Computed values

Crystal  Symmetry  System  Functional  Remark  Result  expt.
layered hexagonal (held flat) AlN with Mg on 12.5% of the cation sites and Zr on 12.5% of the cation sites, with the dopants confined to every second basal plane  -  stress-free, Al36Mg6Zr6N48 cell  r2SCAN+rVV10  -  ECN of Al 4.5; average bond length of Al 1.971 angstrom; ECN of Mg 4.7; average bond length of Mg 2.050 angstrom; ECN of Zr 4.9; average bond length of Zr 2.077 angstrom  -
monoclinic gallium sesquioxide  -  silicon–zinc complex (Si_Ga–Zn_Ga), charge 0, on the Ga site with 4 O at 1.84 to 1.87 Å, atom: Zn with 4 O at 1.90 to 1.99 Å, part of the defect  PBEsol ΔSCF on r2SCAN geometries  such values missed their lab check, which had only other elements  ΔE_B(Zn 2p) relative to Zn_Ga (q = -1) 0.63 eV  -
vapor-phase ligand metathesis of HfI4 with BCl3 giving HfClI3 and BCl2I  -  -  ωB97X-D3(BJ)  -  Hf–I interatomic distance for the bond that reacts in the first reactant 2.64 angstrom; Mayer bond order (MBO) of the reactive Hf–I bond in the first reactant 1.26; q_Hirshfeld(Hf) in the first reactant 0.39 e; length of the boron–chlorine bond that reacts in the second reactant 1.74 angstrom; second-reactant Mayer bond order for the B–Cl bond that undergoes reaction 1.33; Hirshfeld partial charge on the B atom of the second reactant 0.16 e  -
α-cristobalite SiO2(101) at a hydroxyl coverage of 4.9 nm⁻² (one OH per silanol Si)  -  reaction O-Si(SiCl3)Cl2* + tBuOH → O-Si(SiCl3)Cl(OtBu)* + HCl (co-reactant's ligand exchange; following O-H* + Si2Cl6 → O-Si(SiCl3)Cl2* + HCl; the grafted Si is bonded to one O of the surface; SiCl3 = trichlorosilyl), 1.63 nm² supercell  r2SCAN+rVV10  -  energy of the slab's highest occupied state with respect to vacuum prior to reaction -7.78 eV; lowest unoccupied orbital energy of the unreacted slab on the vacuum scale -1.76 eV; position of the slab's highest filled level on the vacuum scale following the reaction and release of any volatile product -7.29 eV; lowest unoccupied orbital energy of the slab on the vacuum scale after the step, once any gaseous product has left -1.46 eV  -
wurtzite beryllium monoxide  -  substitutional bismuth impurity at the beryllium site  r²SCAN  -  QTAIM charge of the Bi atom with the defect in the -3 charge state -0.54 e; QTAIM charge of the Bi atom with the defect in the -4 charge state -1.14 e; QTAIM charge of the Bi atom with the defect in the -5 charge state -1.77 e  -
amorphous Ga-Zn oxide (Ga:Zn = 2:1)  -  Zn atom (bonded to 4 O; 3.76 Å from the defect) at an O vacancy (charge 0; the missing O was bonded to 2 Ga and 2 Zn; nearest metals Zn at 2.1 Å, Ga at 2.2 Å, Ga at 2.2 Å, Zn at 2.3 Å and Ga at 3.5 Å)  r²SCAN  such values missed their lab check; a learned potential made the glass  ⁶⁷Zn quadrupolar coupling constant C_Q -23.2 MHz; η_Q 0.48  -
iridium(210) surface  Fm-3m  unreconstructed (110) vicinal  r2SCAN+rVV10 on rescaled PBEsol geometries  not checked against measurements  vacuum work function 5.09 eV  Ir (fcc, Fm-3m): work function 5 eV (single crystal, (210) face, field emission)
otherwise H-passivated Ge(001)-2×1 surface  -  reaction SiHCl3(g) → SiCl3* + H* (dissociative adsorption; SiCl3 goes to the Sn atom and H to the Ge atom) at the two atoms of one dimer (bare Ge and bare Sn), 2.56 nm² surface cell  transition-state theory on RPBE//r2SCAN+rVV10  r2SCAN+rVV10 missed its lab check on barriers  base-10 logarithm of the per-site rate (s⁻¹, per free site) of barrier crossing from the gas at 1 Torr and 300 °C -8.3; base-10 logarithm of the per-site rate (s⁻¹, per free site) of barrier crossing from the gas at 1 Torr and 400 °C -6.9; base-10 logarithm of the per-site rate (s⁻¹, per free site) of barrier crossing from the gas at 1 Torr and 500 °C -5.8  -